Simulation summary

Within the learned potential PET-MAD (on structures that it relaxed and DFT didn't), SrCa2Cl6 in Immm, no. 71 (ion: Cl, by: vacancy) is found to have an E_m for Cl vacancy migration (ML potential) of 0.10 eV and a MLIP migration energy for three-dimensional vacancy-mediated Cl diffusion of 0.21 eV.